Computed values

## Co-Ni-Pt-Cu compound Co4NiPt4Cu in Cm, at p = 3 GPa
r²SCAN results
density of states N(E) averaged over approximately E_F ± 0.2 eV: 0.809 states/eV per atom
spin polarization near E_F: -60.37 %
highest spin moment of any atom: 2.138 Bohr magnetons

## Mn6ZnSnN2 (manganese zinc tin nitride) in P4/mmm, +3% [100] uniaxial strain
mTASK results
density of states N(E) averaged over approximately E_F ± 0.2 eV: 0.410 states/eV per atom
spin polarization near E_F: -2.34 %
highest spin moment of any atom: 4.184 Bohr magnetons

## Pu2Rh2In in P4/mbm, +3% shear strain between [110] and [001]
GGA-PBEsol results
density of states N(E) averaged over approximately E_F ± 0.2 eV: 2.704 states/eV per atom
spin polarization near E_F: 82.60 %
highest spin moment of any atom: 4.570 Bohr magnetons
strain energy per atom: 1.858 meV/atom
shear stress τ: 1.004 GPa

## Ru4IrCoSi2 (ruthenium iridium cobalt silicide) in P-4m2
BLYP results
density of states N(E) averaged over approximately E_F ± 0.2 eV: 1.129 states/eV per atom
spin polarization near E_F: -15.80 %
highest spin moment of any atom: 0.984 Bohr magnetons

## Mn-Fe-Al compound Mn2Fe3Al4 in P-3m1, at p = 8 GPa
GGA-PBEsol results
density of states N(E) averaged over approximately E_F ± 0.2 eV: 0.845 states/eV per atom
spin polarization near E_F: -25.52 %
highest spin moment of any atom: 1.578 Bohr magnetons

## Ti3Ta2NbGe4 (titanium tantalum niobium germanide) in Amm2, +1% biaxial strain parallel to (001)
GGA-PBEsol results
density of states N(E) averaged over approximately E_F ± 0.2 eV: 0.364 states/eV per atom
strain energy per atom: 2.691 meV/atom
mean in-plane stress σ_∥ (positive = tensile): 3.024 GPa

## W2RuNi in P4/mmm
HSE results
density of states N(E) averaged over approximately E_F ± 0.2 eV: 0.358 states/eV per atom
⟨v_F⟩: 7.596 10⁵ m/s

## molybdenum diphosphide in Cmc21
WC results
density of states N(E) averaged over approximately E_F ± 0.2 eV: 0.171 states/eV per atom

## Ge4SiC5 in Cm, +0.5% uniaxial strain along [010]
GGA-PBEsol results
remark: doubtful
density of states N(E) averaged over approximately E_F ± 0.2 eV: 0.123 states/eV per atom

## Cu-Pd-In-Sn compound Cu2Pd2In3Sn in Pmm2
GGA-PBEsol results
density of states N(E) averaged over approximately E_F ± 0.2 eV: 0.359 states/eV per atom

## Pt5NiGe3 (platinum nickel germanide) in Amm2, at p = 6 GPa
r²SCAN results
density of states N(E) averaged over approximately E_F ± 0.2 eV: 0.251 states/eV per atom

## Ni3AuO (nickel gold oxide) in Pm-3m
WC results
density of states N(E) averaged over approximately E_F ± 0.2 eV: 1.070 states/eV per atom
Hill-averaged shear modulus G_H: 52.88 GPa
Young's modulus E in the Hill approximation: 146.3 GPa
elastic constant C11: 306.9 GPa
elastic constant C12: 161.0 GPa
elastic constant C44: 42.55 GPa

## MgY in Pm-3m, on the lattice of MgLa
GW (G0W0@PBE) results
density of states N(E) averaged over approximately E_F ± 0.2 eV: 1.156 states/eV per atom
⟨v_F⟩: 3.834 10⁵ m/s

## Pt2Ge2SSe3 in I4/mmm, at p = 4 GPa
GGA-PBEsol results
density of states N(E) averaged over approximately E_F ± 0.2 eV: 0.395 states/eV per atom

## Ta3SiC in Cmcm
rVV10 results
density of states N(E) averaged over approximately E_F ± 0.2 eV: 0.418 states/eV per atom

## Mo-Ru compound MoRu2 in C2/m, ε = +3% along [100], all other strain components zero
r2SCAN+rVV10 results
density of states N(E) averaged over approximately E_F ± 0.2 eV: 0.808 states/eV per atom

## Ru-Co-Cu compound Ru6CoCu in Pm-3
GGA-PBEsol results
density of states N(E) averaged over approximately E_F ± 0.2 eV: 1.282 states/eV per atom
spin polarization near E_F: 6.73 %
highest spin moment of any atom: 1.178 Bohr magnetons

## D022 vanadium trialuminide in I4/mmm, +3.6% shear, axes [100] and [001]
r2SCAN+rVV10 results
density of states N(E) averaged over approximately E_F ± 0.2 eV: 0.214 states/eV per atom
⟨v_F⟩: 2.036 10⁵ m/s
strain energy per atom: 6.844 meV/atom
shear stress τ: 4.258 GPa

## Co-Al compound Co2Al in P63/mmc
GGA-PBEsol results
density of states N(E) averaged over approximately E_F ± 0.2 eV: 1.623 states/eV per atom
spin polarization near E_F: -65.54 %
highest spin moment of any atom: 1.305 Bohr magnetons

## Ir-Pt-Ag-Al compound IrPtAg2Al4 in P4mm, -1.5% [100] uniaxial strain
r²SCAN results
density of states N(E) averaged over approximately E_F ± 0.2 eV: 0.265 states/eV per atom
strain energy per atom: 1.715 meV/atom
uniaxial stress σ (positive in tension): -2.385 GPa

## Sc2InP in R-3m
TPSS results
density of states N(E) averaged over approximately E_F ± 0.2 eV: 0.530 states/eV per atom
⟨v_F⟩: 4.530 10⁵ m/s

## MgLa3O (magnesium lanthanum oxide) in Pm-3m, at p = 0.5 GPa
HSE results
density of states N(E) averaged over approximately E_F ± 0.2 eV: 0.542 states/eV per atom

## Sr-Ni-Au compound Sr2NiAu in P63/mmc
r²SCAN results
density of states N(E) averaged over approximately E_F ± 0.2 eV: 0.734 states/eV per atom
Hill-averaged shear modulus G_H: 10.35 GPa
Young's modulus E in the Hill approximation: 27.66 GPa
elastic constant C11: 64.33 GPa
elastic constant C12: 35.13 GPa
elastic constant C13: 11.28 GPa

## Mn-Ir compound Mn3Ir in P63/mmc, at p = 2 GPa
DFT-LDA results
density of states N(E) averaged over approximately E_F ± 0.2 eV: 1.075 states/eV per atom